DFT results

Calculations on a vacancy–Zn defect pair (V(Al)–Zn(Al)) in wurtzite aluminum nitride in P63mc, hexagonal (charge 0, spin 1, about Cs symmetry, nucleus: N with 3 Al at 1.89 Å, with the most spin) with r2SCAN on HSE06 geometries (remark: the ground state is unsure; may be spin-contaminated; in a test radical the isotropic part was over 25% off the all-electron value) yield an isotropic hyperfine parameter A_iso of ¹⁴N of 24.9 MHz and a ¹⁴N dipolar HFCC A_dip (A∥ = A_iso + 2A_dip) of 18.8 MHz.
Calculations on Cd on Ga's site next to F on N's site in wurtzite GaN in P63mc (charge 0, spin 1/2, about C1 symmetry, nucleus: N with 4 Ga at 1.95 to 1.96 Å, 1.96 Å from the atom with the most spin) with r2SCAN on HSE06 geometries (remark: this charge is never the stable one; in a test radical the isotropic part was over 25% off the all-electron value) yield an isotropic hyperfine parameter A_iso of ¹⁴N of 13.2 MHz and a ¹⁴N dipolar HFCC A_dip (A∥ = A_iso + 2A_dip) of 1.49 MHz.
With DD-PBE0 on HSE06 geometries, we obtain for a N–Mg defect pair (N(B)–Mg(B)) in hexagonal boron nitride (at the measured lattice, charge +2, spin 1/2, about C1 symmetry, nucleus: N with 3 N at 1.27 to 1.36 Å, part of the defect, 4.04 Å from the atom with the most spin) an isotropic hyperfine parameter A_iso of ¹⁴N of -0.36 MHz, a ¹⁴N dipolar HFCC A_dip (A∥ = A_iso + 2A_dip) of -0.42 MHz, an e²Qq/h (¹⁴N) of 0.88 MHz and a net spin within the atom's Voronoi cell of -0.004 electrons.
Calculations on a Si–O defect pair (Si(N)–O(N)) in beta-silicon nitride (charge -1, spin 1/2, on the N site with 3 Si at a mean 1.74 Å and the N site with 3 Si at a mean 1.74 Å, about C1 symmetry, nucleus: N with 3 Si at 1.65 to 1.75 Å, 1.75 Å from the atom with the most spin) with DD-PBE0 on HSE06 geometries yield an isotropic hyperfine parameter A_iso of ¹⁴N of 9.04 MHz, a ¹⁴N dipolar HFCC A_dip (A∥ = A_iso + 2A_dip) of 1.90 MHz, an e²Qq/h (¹⁴N) of -1.94 MHz and a net spin within the atom's Voronoi cell of 0.039 electrons.